## Si0.5Ge0.5(100)-(2×1), with one H on each dimer atom, etch step (*Si)GeF3 + HF(g) → *SiH + GeF4(g) (HF breaking the last Ge-Si back bond; once the site has reacted with 2 HF), at the Ge that starts bonded to F at 1.73, F at 1.75, F at 1.75 and Si at 2.39 Å, whose 2.39 Å bond breaks, 1.22 nm² cell
r2SCAN+rVV10 results
remark: may include the relief of strain in an etched pit; one random arrangement of the alloy
length of the new Si-H bond in the product: 1.49 Å